We ran PBEsol on a neutral Au-on-Co antisite in Co3Au (Pm-3m) (32-atom cell) and found that its mean outward shift of the defect site's first shell of neighbours is 0.085 Å and its largest shift of a host atom is 0.106 Å.

When the (100) surface of ZrTiO4 (C2/m) (6.1 Å film) is calculated with PBEsol, the surface energy is 0.61 J/m².